First-principles data

Formula & Symmetry & Theory & Result \\
\hline
monoclinic PbCd$_{2}$MnO$_{6}$ & P2$_{1}$/c, no. 14 & r²SCAN+U & Mn 3d electron count per atom (filled states) 4.8; centre of gravity of the occupied Mn 3d states with respect to the top of the valence band -3.70 eV; O 2p electron count per atom (filled states) 5.0; centre of gravity of the occupied O 2p states with respect to the top of the valence band -2.19 eV \\
Rb2NaAsO4 & P21/m & r²SCAN & Rb 4p electron count per atom (filled states) 6.0; centre of gravity of the occupied Rb 4p states with respect to the top of the valence band -9.08 eV; As 4s electron count per atom (filled states) 0.5; centre of gravity of the occupied As 4s states with respect to the top of the valence band -7.21 eV; As 4p electron count per atom (filled states) 1.2; centre of gravity of the occupied As 4p states with respect to the top of the valence band -3.75 eV \\
monoclinic BeAs$_{2}$ & C2/c, no. 15 & r²SCAN & As 4s electron count per atom (filled states) 1.4; centre of gravity of the occupied As 4s states with respect to the top of the valence band -11.34 eV; As 4p electron count per atom (filled states) 3.3; centre of gravity of the occupied As 4p states with respect to the top of the valence band -3.54 eV \\
tetragonal Ba$_{2}$RhPd$_{3}$In$_{4}$ & P$\bar{4}$m2, no. 115 & r²SCAN & In 5s electron count per atom (filled states) 1.3; centre of gravity of the occupied In 5s states with respect to the Fermi energy -5.56 eV; In 5p electron count per atom (filled states) 2.1; centre of gravity of the occupied In 5p states with respect to the Fermi energy -2.46 eV \\